1. CrRu2MgZn (Pmmn): PET-OMat-S (machine-learned potential) bulk modulus 119 GPa